DFT results

Compound & Symmetry & Theory & Permittivity at 633 nm (ε1) & Permittivity at 633 nm (ε2) \\
\hline
LaNi2SbAs & P4/nmm & r2SCAN & 2.7 & 16 \\
Sc$_{2}$ZrAl & I4/mmm & r2SCAN & -0.08 & 21 \\
Sr2ErReO6 & Fm-3m & r2SCAN & 3.5 & 0.05 \\
V2FeNi9 & P4/mmm & r2SCAN & -7.1 & 46 \\